compound, space group, functional, B_0 [GPa]
Hf₂InN, "P6₃/mmc, no. 194", r2SCAN, 156